Calculated properties

Formula & Case & Theory & Remark & Result \\
\hline
Ge3≡Ge• dangling bond near the GeO$_2$/Ge(110) interface & 0.9 Å into the Ge from interface 1 & DFT-HSE06 & one site in one model; this method failed its lab check on Si and SiC & transition level above valence band of Ge (0/-1) 0.11 eV; transition level below conduction band of Ge (0/-1) 0.56 eV; transition level above valence band of amorphous GeO2 (0/-1) 3.30 eV; transition level below conduction band of amorphous GeO2 (0/-1) 1.88 eV \\
an O vacancy with added H near the interface of HfO2 on Ge(001) & 0.4 Å into the amorphous HfO2 from interface 1, the upper (001) face of Ge against HfO2 & HISS & one site in one model; the passivant doesn't stay bonded at the defect; includes a wider rearrangement of the stack; the same calculation in HSE06 missed its lab check & transition level above valence band of Ge (+3/+1) 0.25 eV \\